DFT results

P-6m2 TaN(11-20) on R-3c Al2O3(01-12) was studied in r²SCAN+rVV10, where its shortest interatomic distance across the interface equals 2.03 Å and its interface dipole Δ equals 1.04 eV.